Simulation summary

[LAK on r2SCAN geometries] InGaZnO4 in the amorphous phase, In atom (bonded to 6 O; 3.44 Å from the defect) at interstitial H (charge +1; as a hydroxyl; nearest metals Zn at 2.5 Å, Ga at 2.5 Å, In at 2.6 Å, In at 3.4 Å and In at 3.4 Å) (remark: such values missed their lab check, which had only other elements; a learned potential made the glass): indium-115 quadrupolar coupling C_Q = 301 MHz